DFT results

| Compound | Symmetry | System | Theory | Formation enthalpy [eV] |
|---|---|---|---|---|
| Au5Ag3In6Sn2 | #25 | neutral missing indium atom (site 2 of 4), 32-atom host supercell, chemical potentials taken from the elemental phases | DFT (r2SCAN) | 0.92 |